Calculations on La2Ni3RuAs4 (P-4m2) with r2SCAN meta-GGA yield a site-resolved magnetic moment (Ru) of 0.36 μ_B.
With r2SCAN meta-GGA, we obtain for CaMgPt4 (F-43m) a reflectivity (450 nm) of 57 %, a reflectivity (550 nm) of 57 %, a reflectivity (633 nm) of 60 % and a reflectivity (650 nm) of 60 %.
With r2SCAN meta-GGA, we obtain for Y3Ni2Ge7 (Cmmm) a mean atomic volume of 18.3 Å3/atom.
Calculations on Ta3VMo8 (Immm) with r2SCAN meta-GGA yield a volume-specific absorption cross-section σ_abs/V of a small sphere in H₂O (400–700 nm) of 10 μm²/μm³ and a volume-specific absorption cross-section σ_abs/V of a small sphere in H₂O (700–1350 nm) of 4.0 μm²/μm³.